Calculated properties

1. silanol-terminated α-quartz SiO2(0001) slab (geminal SiOH: 9.7 nm⁻²), Si atom (in Cl5Si2; bonded to 2 Cl and Si, and to O of the surface) of the adsorbed product of the step O-H* + Si2Cl6 → O-Si(SiCl3)Cl2* + HCl (SiCl3 = trichlorosilyl), surface concentration Γ = 0.70 nm⁻²: r2SCAN on r2SCAN+rVV10 geometries (remark: the product may have lower forms) atoms-in-molecules (AIM) charge on Si in the ground state 2.37 e, q_Bader(Si) with the core hole (hole charge included) 1.69 e, change in adsorbate Bader electron population from the ground state to the core-hole state (overestimates electron transfer) 0.21
2. Pt(NH2)3F3 + NH3 → Pt(NH2)4F2 + HF (gas-phase protonolysis): PW6B95-D3(BJ)//ωB97X-D3(BJ) (remark: the same calculation in ωB97M-V missed its lab check on activation energies; spin-contaminated; part of the path wasn't followed, so the barrier may be higher) 298 K activation enthalpy for the singlet channel measured from the separated-reactant asymptote 55.7 kJ/mol
3. gallium arsenide (GaAs), O incorporated on the As sublattice adjacent to Si incorporated on the Ga sublattice, charge +1, spin 1/2, about C1 symmetry, nucleus: Ga with 4 As at 2.45 to 2.47 Å, 4.09 Å from the atom with the most spin: DD-PBE0 on HSE06 geometries (remark: this charge is never the stable one) atomic spin population (Voronoi partitioning) 0.021 electrons
4. interstitial O in amorphous In2O3, at a site where it rests at charge 0 as a peroxide ion, with O bonded to In at 2.16 Å, In at 2.22 Å, and O bonded to In at 2.11 Å, In at 2.33 Å, In at 2.53 Å: hybrid DFT (HSE06) (remark: a learned potential made the glass; not checked against measurements, and a related check on crystals missed; a single hole may be bound too weakly; one site in one model) U_eff -0.62 eV
5. beta-gallium(III) oxide, W incorporated on the Ga sublattice, charge 0, spin 3/2, on the Ga site with 6 O at a mean 2.00 Å, about Cs symmetry, nucleus: W with 6 O at 2.07 to 2.14 Å, part of the defect and with the most spin: PBEsol on HSE06 geometries (remark: transition-metal guests' couplings missed their lab check; the orbital term is left out, and may be large; the isotropic part lacks core polarization) anisotropic ¹⁸³W hyperfine coupling constant b (A∥ = a + 2b) 0.12 MHz
6. amorphous In-Ga-Zn oxide (In:Ga:Zn = 2:3:1), O atom (bonded to 3 In and 1 Zn; 3.21 Å from the defect) at an O vacancy with one H 4.2 Å away (charge -1; as H on metal; the missing O was bonded to 2 In and 2 Ga; the metals nearest to the vacant site are In at 1.6 Å, Zn at 1.8 Å, Ga at 1.9 Å, Ga at 3.1 Å and Ga at 3.6 Å): DFT (r2SCAN) (remark: such values missed their lab check; a learned potential made the glass; it may ionize in a larger cell; metals trap two of the electrons, and in HSE06 such forms are almost never as stable as charge +1) ¹⁷O quadrupole coupling constant (C_Q) -1.50 MHz, EFG tensor asymmetry 0.56
7. the aqueous cleavage of the Si-H bond of SiH(SiH3)F-H (a cluster model of silicon) by OH⁻, 3 further explicit waters, etchant at 1 mol/L, an alternative to the lowest path found, associative path: ωB97M-V/C-PCM//B3LYP-D4 (remark: this method missed its lab check; rough, as a constrained structure stands in for a saddle) Gibbs free energy of activation ΔG‡ at 25 °C for the greatest climb from the reactants or any previously reached minimum 49.9 kJ/mol
8. vitreous As2Se3, reaction Se-Se + HF → Se-F + H-Se of one molecule with one Se-Se bond, representative 2.37 Å Se–Se bond, attacked Se with 1 Se + 1 As neighbours, leaving Se with 1 Se + 1 As at 90° to the bond: r2SCAN+rVV10 (remark: a learned potential made the glass) theoretical Γ-point band gap of the cell before the molecule is introduced 1.40 eV, theoretical supercell band gap at Γ with the unreacted molecule nearby 1.34 eV, theoretical transition-state band gap at Γ 1.30 eV, theoretical supercell band gap at Γ in the product state 1.40 eV
9. In-Ga-Zn oxide (amorphous, 5:1:3 metal atomic ratio), O atom (bonded to 1 Ga and 3 Zn; 3.16 Å from the defect) at an O vacancy holding one H (charge -1; as H on metal; the missing O was bonded to 2 In and 2 Zn; nearest metals Zn at 1.7 Å, Zn at 2.0 Å, In at 2.3 Å, In at 2.4 Å and Ga at 3.5 Å): DFT (r2SCAN) (remark: not checked against measurements; a learned potential made the glass; it may ionize in a larger cell; metals trap two of the electrons, and in HSE06 such forms are almost never as stable as charge +1; without the cell's charged background, about 0.2 eV higher per unit of positive charge; with the core hole its sign may differ) initial-state chemical shift of the O 1s binding energy from its mean in the defect-free film 0.70 eV, O 1s binding energy shift in the initial-state approximation, relative to the same atom without the defect 0.06 eV
10. tetragonal Os2Al3 (I4/mmm, no. 139), unsupported 1.88-nm-thick nanosheet with (101) faces, made, 31-layer slab, Al-terminated on both sides, outermost Al–Al interlayer spacing 0.59 Å before relaxation: PBEsol on rescaled r2SCAN geometries (remark: not checked against measurements) E − E_bulk per atom (0 K, μ of excess atoms set to that of metallic Al) 0.172 eV per atom, surface energy per nominal area at 0 K (excess atoms referenced to Al metal) 1.90 J/m^2
11. wet-chemical scission of the aluminum silicate model compound Al(OH)2(H2O)–OSi(OH)3 at its Al–O linkage by HF combined with H3O⁺ in aqueous medium, explicit solvation by 3 extra waters, 1 molar etchant in preassociated form, bond from metal to entering group formed first: ωB97M-V/C-PCM//B3LYP-D4 (remark: this method missed its lab check; the change with temperature is unreliable; the metal has fewer neighbors than in many solids, so may react far more easily than its film; the metal may hold too few waters; ωB97M-V's barriers on metals are below measured ones; forms with a further bridge, which can be much lower, were left out) base-10 logarithm of the per-bond Eyring rate in s⁻¹ at 80 °C and a pre-associated etchant concentration of 1 mol L⁻¹ 0.4
12. the gas-phase abstraction Ni(tmeda)Cl2 + OH → Ni(CH3N(CH2)CH2CH2N(CH3)CH3)Cl2 + H2O, tmeda: tetramethylethylenediamine: ωB97M-V//ωB97X-D3(BJ) (remark: this method missed its lab check on transition metals' reaction enthalpies; spin-contaminated) H(products) − H(reactants) at 298 K -134.4 kJ/mol, Gibbs free energy of reaction at 100 °C and 1 bar -136.4 kJ/mol, Gibbs free energy of reaction at 200 °C and 1 bar -136.9 kJ/mol, Gibbs free energy of reaction at 300 °C and 1 bar -137.3 kJ/mol, Gibbs free energy of reaction at 400 °C and 1 bar -137.6 kJ/mol
13. 4H-silicon carbide, Sc incorporated on the Si sublattice adjacent to the C vacancy, hk configuration, C(h) and Si(k) sites, total magnetic moment 1 μ_B for q = 0 and 0 μ_B for q = -1: HISS (remark: the spin is unsure; this method missed its lab check) charge-state transition level (-/0) referenced to the VBM 2.40 eV, charge-state transition level (-/0) under the CBM 1.28 eV
14. CH3 adsorbed on the Al/Sc-terminated (111) surface of Al3Sc precovered with 2.5 Me-amd per nm², 2.03 nm² cell, Me-amd: N,N'-dimethylacetamidinate: r2SCAN+rVV10//rev-vdW-DF2 (remark: the same calculation in rev-vdW-DF2 missed its lab check on clean surfaces; the clean surface's cell may differ in width) coverage-induced change in adsorption energy from the clean surface (positive if weaker) 0.22 eV
15. rutile tin dioxide, In incorporated on the Sn sublattice adjacent to N incorporated on the O sublattice, charge +4, C1 symmetry, local vibrational mode: the 3rd highest of 4: DFT (r2SCAN) (remark: may lie within the host's longitudinal optical band) squared amplitude of the normalised mass-weighted eigenvector on one O atom at a distance of 1.26 Å from the defect N 0.42, squared amplitude of the normalised mass-weighted eigenvector on one O atom at a distance of 1.28 Å from the defect N 0.42, KE(defect N)/KE(mode) 0.15
16. protonolysis reaction SnCl4 + CH3C(O)OH → Sn(CH3C(O)O)Cl3 + HCl in the gas phase: r2SCAN-D4//ωB97X-D3(BJ) (remark: the same calculation in ωB97M-V missed its lab check on activation energies) 298 K activation enthalpy for the singlet channel measured from the separated-reactant asymptote 30.8 kJ/mol
17. polar orthorhombic (Pca21) HfO2 with S on 1.56% of the anion sites, stress-free, Hf32O63S cell, uniform polarization reversal through the tetragonal structure: HSE06 on r2SCAN+rVV10 geometries (remark: the tetragonal structure is no minimum here, so the path may pass by others) theoretical band gap Eg (at the transition state) 5.23 eV
18. zinc oxide (ZnO), Pb incorporated on the Zn sublattice, spin state with total moment 0 μB for defect charge +2 and 1 μB for defect charge +1: DFT (r2SCAN) (remark: this method missed its lab check) charge-state transition level (+/2+) referenced to the VBM 0.14 eV, charge-state transition level (+/2+) under the CBM 1.12 eV
19. surface V_Al on Ru2Al3(110) (Os2Al3 prototype, Al/Ru termination), without surface reconstruction: PBEsol + transition-state theory with r2SCAN vibrations (remark: the same calculation in r2SCAN missed its lab check on pure metals' adatoms; its lowest form is Ru vacancy plus Ru on Al's site; this ideal face wouldn't be stable in equilibrium; uses lower magnetic states in which it wasn't relaxed) log10 of the [-110]-direction defect diffusion coefficient in cm²/s at 300 °C -9.6, log10(δD_s / cm³ s⁻¹) at 100 °C along [-110], stoichiometric crystal -41.9, log10(δD_s / cm³ s⁻¹) at 300 °C along [-110], stoichiometric crystal -30.6, log10(δD_s / cm³ s⁻¹) at 400 °C along [-110], stoichiometric crystal -27.5
20. gas-phase dissociation LaCl2(NEt2) → LaCl(NEt2) + Cl: CCSD(T)//ωB97X-D3(BJ) (remark: not checked against measurements) dissociation energy at 0 K 5.29 eV
21. interstitial H in amorphous In-Sn-Zn-O with an In:Sn:Zn atomic ratio of 1:1:1, structure 5, 150 atoms per cell, EF = EC, μ = ½E(H2): HISS (remark: a learned potential made the glass; the activation energy is too high, to judge by measurements on In-Ga-Zn oxides) ΔEf(min) + ΔEm(long-range) for charge state +1 0.40 eV
22. antiparallel bilayer of CdI2-type ZnBr2 on HfSe2 in AbC CbA stacking, registry given bottom first, anions in caps, strained to a shared lattice constant a: optB86b-vdW (remark: not checked against measurements) potential step ΔV (upper minus lower vacuum) 105.1 mV
23. In-Ga-Zn oxide (amorphous, 5:1:6 metal atomic ratio), pristine: r2SCAN ΔSCF (remark: such values missed their lab check; a learned potential made the glass) Δ(mean ΔBE O 1s − In 3d) vs crystalline In2O3, highest among 7 quenched samples 0.01 eV, sample-to-sample variation (1σ) of the shift in the average O 1s minus In 3d binding-energy separation for 7 quenched samples 0.03 eV, sample-minus-crystalline ZnO shift in the mean O 1s − Zn 2p binding-energy difference, averaged over 7 quenched samples -0.47 eV, Δ(mean ΔBE O 1s − Zn 2p) vs crystalline ZnO, lowest among 7 quenched samples -0.60 eV, Δ(mean ΔBE O 1s − Zn 2p) vs crystalline ZnO, highest among 7 quenched samples -0.36 eV, sample-to-sample variation (1σ) of the shift in the average O 1s minus Zn 2p binding-energy separation for 7 quenched samples 0.08 eV
24. near-interfacial V_O defect with one H atom added, a-HfO2 on a-InGa3Zn2O8, distance from interface 1 into the amorphous HfO2: 2.0 Å: hybrid DFT (HSE06) (remark: one site in one model; includes a wider rearrangement of the stack; a lower structure may be missing; the passivant doesn't stay bonded at the defect; its depth differs with its charge; not checked against measurements) energy gain on capture of a free H atom (positive if bound), Fermi level at the a-InGa3Zn2O8 valence band maximum 5.54 eV, binding energy of H relative to a free H atom (positive if bound), Fermi level at midgap of amorphous InGa3Zn2O8 4.11 eV, binding energy of H relative to a free H atom (positive if bound), Fermi level at the CBM of amorphous InGa3Zn2O8 2.68 eV
25. amorphous In-Ga oxide (In:Ga = 1:2), H atom (neighbours Ga at 1.62 Å (which has 4 O), Ga at 1.93 Å (5 O); nearest O at 2.44 and 2.59 Å) at an O vacancy holding one H (charge 0; as H on metal; the missing O was bonded to 3 Ga; nearest metals Ga at 1.6 Å, Ga at 2.2 Å, Ga at 2.6 Å, Ga at 2.8 Å and Ga at 3.1 Å): HSE06 on r2SCAN geometries (remark: not checked against measurements; a learned potential made the glass; this form is never the stable one in HSE06) ¹H Fermi contact hyperfine coupling 21.5 MHz, principal value of A(¹H) with the smallest magnitude 20.4 MHz, intermediate-magnitude principal value of the ¹H hyperfine tensor 20.7 MHz, principal hyperfine parameter Aii of ¹H (largest in magnitude) 23.3 MHz
26. bromellite (beryllium oxide), Fe incorporated on the Be sublattice: hybrid DFT (HSE06) (remark: this method missed its lab check on levels) spectral width of the emission at T = 300 K (e⁻ capture, initial q = +1) 0.83 eV
27. O2 on a β-Si3N4(10-10) substrate with NH2 and NH areal densities of 4.5 and 4.5 nm⁻², respectively, molecular adsorbate, areal density 0.76 nm⁻²: ωB97M-V//r2SCAN+rVV10 (remark: not checked against measurements; at best metastable, as a reacted form is lower in r2SCAN+rVV10) adsorption energy (negative if bound) -0.16 eV
28. amorphous In-Zn oxide (In:Zn = 1:1), In atom (bonded to 4 O; to 5 O without the defect; 1.94 Å from the defect) at an O vacancy (charge +2; the missing O was bonded to 1 In and 3 Zn; nearest metals In at 1.9 Å, Zn at 2.2 Å, Zn at 2.6 Å, Zn at 3.0 Å and Zn at 3.3 Å): LAK on r2SCAN geometries (remark: such values missed their lab check, which had only other elements; a learned potential made the glass; includes a lasting rearrangement of the glass) ¹¹⁵In quadrupole coupling C_Q (eQV_zz/h) 330 MHz
29. shorted thin-film capacitor of wurtzite-structured Al0.67Sc0.33N(0001) with Ti-terminated TiN(111) as top and bottom electrodes, 8 cation planes thick, ordered alloy with zigzag chains of the rarer cation, rock-salt TiN strained to fit the film, abrupt single-domain model, with Sc in place of all the outermost cations at its top interface, polarized away from the top interface: LDA on r2SCAN+rVV10 geometries (remark: not checked against measurements; the electrode is strained by up to 5.6%; carriers spilled into the film in r2SCAN+rVV10, so barriers and fields reflect a pinned band edge, not the interface) n-type Schottky barrier shift at the top interface with respect to the stoichiometric case -1.12 eV
30. zinc-blende ZnS (F-43m), S on Zn's site, in its lowest form at each charge: DFT (r2SCAN) (remark: not checked against measurements) relaxation volume ΔV_rel of the -1 charge state, Fermi energy at the valence band edge 10.8 Å³, charge-state -1 relaxation volume, Fermi level pinned to the conduction band edge 1.4 Å³, minimum dE_f/dε over defect orientations for biaxial tensile strain in the (001) plane, q = -1, EF at the VBM -51 meV/%, biaxial strain coefficient of the defect formation energy ((001) plane, tensile positive), highest value over all orientations, charge state -1, Fermi energy at the valence-band edge -38 meV/%, dE_f/dε for uniaxial stress ∥ [110] (ε > 0 in tension, q = -1, EF = E_VBM, min. over orientations) -50 meV/%, strain coefficient of the formation energy (tension positive) for uniaxial loading along [110] with free lateral relaxation, most positive over orientations, charge -1, Fermi level at EV -3 meV/%
31. Si(111) with a monolayer of Cl (one on each outermost Si atom), etch step (*Si)3SiCl + H2O(g) → (*Si)3Si(OH) + HCl(g) (H2O replacing Cl), computational cell spanning 1.15 nm² in the surface plane: transition-state theory on rev-vdW-DF2//r2SCAN+rVV10 (remark: r2SCAN+rVV10 missed its lab check on barriers) log10 of the reaction rate per free site in s⁻¹ from the gas phase at 1 Torr and 25 °C -13.7, log10 of the reaction rate per free site in s⁻¹ from the gas phase at 1 Torr and 250 °C -7.2, log10 of the reaction rate per free site in s⁻¹ from the gas phase at 1 Torr and 600 °C -3.7
32. HfSiO4 (I41/amd), Mn on Hf's site, net spin 4 μB at charge +1 and 3 μB at charge 0: HISS (remark: the spin is unsure; such values missed their lab check) spectral width of the emission at T = 0 K (e⁻ capture, initial q = +1) 0.63 eV